First-principles data

- WTc$_2$O$_6$ (space group P4$_2$/mnm), spin polarization neglected: r2SCAN+U volume 10.7 Å³/atom